First-principles data

| Crystal | Space group | Functional | Shear modulus [GPa] | Young's modulus E [GPa] | Poisson's ratio ν | D_calc [g/cm^3] | K [GPa] | Universal elastic anisotropy index |
|---|---|---|---|---|---|---|---|---|
| Pt3CrO8 | P63mc | DFT-r2SCAN | 69.9 | 181 | 0.29 | 9.20 | 136 | 0.37 |
| Hf2In5 | P4/mbm, #127 | DFT-r2SCAN | 51.0 | 127 | 0.24 | 9.50 | 81.2 | 0.14 |
| Pd2Pt2Sn | C2/m | DFT-r2SCAN | 37.2 | 105 | 0.41 | 15 | 200 | 1.3 |
| Zn3Al2S6 | R3, #146 | DFT-r2SCAN | 30.3 | 76.4 | 0.26 | 3.22 | 53.4 | 0.18 |
| NaAlSi | P4/nmm, #129 | DFT-r2SCAN | 27.9 | 69.2 | 0.24 | 2.10 | 43.3 | 0.22 |
| Mg2WMoO6 | P1, #1 | r2SCAN+U | 84.9 | 221 | 0.30 | 6.39 | 183 | 0.15 |
| CrMnRh4Ga2 | P4/mmm, #123 | DFT-r2SCAN | 90.2 | 236 | 0.31 | 10 | 204 | 0.72 |
| Ti2Mn2Ir2GaAl | C222, #21 | DFT-r2SCAN | 60.1 | 161 | 0.34 | 9.89 | 168 | 6.3 |
| Y2RuIn8 | P4/mmm | DFT-r2SCAN | 39.1 | 99.2 | 0.27 | 7.70 | 71.5 | 0.03 |
| ScMo6S8 | P1, #1 | DFT-r2SCAN | 30.9 | 82.5 | 0.34 | 5.24 | 79.9 | 3.3 |
| Ni2CoTeO6 | R3, #146 | r2SCAN+U | 76.5 | 201 | 0.31 | 6.28 | 175 | 0.09 |
| Ba3ScNb2O9 | P-3m1 | DFT-r2SCAN | 98.2 | 246 | 0.25 | 6.25 | 166 | 0.02 |